trigonal PbGe₂SnTe₅ in P3m1 (+1% (0001) biaxial strain) was studied in rev-vdW-DF2 (remark: doubtful), where its DOS within ~0.2 eV of E_F equals 0.502 states/eV per atom.
Within DFT-PBE, monoclinic HfNiGeSi in Pm (ε_biax = +2.4% in the (001) plane, all other strains zero) is found to have a DOS within ~0.2 eV of E_F of 0.548 states/eV per atom and an average in-plane stress (σ_xx + σ_yy)/2 (tensile > 0) of 5.475 GPa.
hexagonal Ba₂Ti₂Se₃Te₃ in P6̄m2 (under 2 GPa pressure) was studied in DFT-PBEsol, where its DOS within ~0.2 eV of E_F equals 0.419 states/eV per atom.
Within LAK, rhombohedral TiMoN₂ in R3̄m is found to have a DOS within ~0.2 eV of E_F of 0.479 states/eV per atom and an avg. Fermi velocity v_F of 5.621 10⁵ m/s.
Within DFT-PBE, monoclinic W₃Ta₅ in P2/m (shear strain of +1.5% between the [001] and [010] directions) is found to have a DOS within ~0.2 eV of E_F of 0.796 states/eV per atom, an energy difference ΔE with respect to the unstrained lattice of 1.026 meV/atom and a τ_shear of 1.253 GPa.
Within RPBE, trigonal CdGeN₂ (cadmium germanium nitride) in P3m1 is found to have a DOS within ~0.2 eV of E_F of 0.134 states/eV per atom, an avg. Fermi velocity v_F of 1.773 10⁵ m/s, a G_VRH of 37.05 GPa, a VRH Young's modulus of 98.62 GPa, a C11 of 132.2 GPa and a C12 of 73.32 GPa.
cubic TaNbW₂ in F4̄3m was studied in DFT-PBEsol, where its DOS within ~0.2 eV of E_F equals 0.659 states/eV per atom, its avg. Fermi velocity v_F equals 7.152 10⁵ m/s, its G_VRH equals 79.88 GPa, its VRH Young's modulus equals 217.3 GPa, its C11 equals 399.1 GPa and its C12 equals 189.3 GPa.
Within DFT-PBE, monoclinic Ir₂PtCoSi₄ in Pm is found to have a DOS within ~0.2 eV of E_F of 0.249 states/eV per atom.
Within DFT-PBEsol, orthorhombic Co₃PdB₂ in Fmm2 (under uniaxial strain of +3% in the [001] direction) is found to have a DOS within ~0.2 eV of E_F of 1.196 states/eV per atom, a near-E_F spin polarization of -54.92 %, a maximum local spin moment of 0.977 μB, an energy difference ΔE with respect to the unstrained lattice of 5.700 meV/atom and a uniaxial stress (tension positive) of 6.211 GPa.
tetragonal Mn₆CuAl in P4/mmm was studied in DFT-PBEsol (remark: doubtful), where its DOS within ~0.2 eV of E_F equals 1.117 states/eV per atom, its near-E_F spin polarization equals 29.53 % and its maximum local spin moment equals 1.906 μB.
BaNi2As2 in C2/m was studied in DFT-PBEsol, where its DOS within ~0.2 eV of E_F equals 0.696 states/eV per atom.
Within DFT (LDA), trigonal NbMoSe₂Te₂ in P3m1 is found to have a DOS within ~0.2 eV of E_F of 0.576 states/eV per atom.